Computed values

We ran MACE-MPA-0 (machine-learned potential) on Ir6AgNi (P-6m2) and found that its enthalpy of formation is 0.28 eV atom⁻¹.
We ran PBE on Er6Ni2Ga (Immm) and found that its enthalpy of formation is -0.39 eV atom⁻¹.
We ran r2SCAN on Rb2PtC2 (P-3m1) and found that its enthalpy of formation is -0.21 eV atom⁻¹.
When geikielite (magnesium titanate) (R-3) is calculated with r2SCAN, the enthalpy of formation is -3.29 eV atom⁻¹. As measured, MgTiO3 (R-3) has a formation enthalpy of -1571.8 kJ/mol (298 K).
We ran PBE+U on Ag2CoMnF7 (Imma) and found that its enthalpy of formation is -2.10 eV atom⁻¹.
When SnZnS2 (P-6m2) is calculated with SevenNet-0 (machine-learned potential) (remark: doubtful: it includes the strain energy of another functional's geometry), the enthalpy of formation is -0.44 eV atom⁻¹.
We ran PBE on Y3CrC7 (Cmcm) and found that its enthalpy of formation is 0.23 eV atom⁻¹.
We ran PBE on Ru2FeNiSi8 (R3m) and found that its enthalpy of formation is -0.31 eV atom⁻¹.
We ran PBE on SnSiO4 (F-43m) and found that its enthalpy of formation is -1.98 eV atom⁻¹.
We ran PBEsol on B2 NiMn (Pm-3m) and found that its enthalpy of formation is 0.03 eV atom⁻¹.
When HfZr2TiSi8 (Cm) is calculated with LDA (remark: doubtful: it includes the strain energy of another functional's geometry), the enthalpy of formation is -0.70 eV atom⁻¹.
We ran rSCAN on TaNbSe5 (P2/m) (remark: doubtful: it includes the strain energy of another functional's geometry) and found that its enthalpy of formation is -0.49 eV atom⁻¹.